ωB97X-D3(BJ) predicts that the gas-phase ligand exchange MoHCl4 + SiH4 → MoH2Cl3 + SiH3Cl has a Mo-H distance (new bond in the first product) of 1.64 Å, a Mo-H Mayer bond order (new bond in the first product) of 0.83, a Hirshfeld charge on the Mo in the first product of 0.56 e, a Si-Cl distance (new bond in the second product) of 2.05 Å, a Si-Cl Mayer bond order (new bond in the second product) of 1.13 and a Hirshfeld charge on the Si in the second product of 0.34 e. ωB97X-D3(BJ) gives the gas-phase reaction MoH2Cp2 + Si(NH2)(OSiH3)3 → MoH(NH2)Cp2 + SiH(OSiH3)3 (second reactant: a molecular model of an amino group on oxide; surface modeled: silicon oxynitride) a Mo-H distance (reacting bond in the first reactant) of 1.67 Å, a Mo-H Mayer bond order (reacting bond in the first reactant) of 0.84, a Hirshfeld charge on the Mo in the first reactant of 0.35 e, a Si-N distance (reacting bond in the second reactant) of 1.70 Å, a Si-N Mayer bond order (reacting bond in the second reactant) of 1.31 and a Hirshfeld charge on the Si at the reaction site in the second reactant of 0.58 e.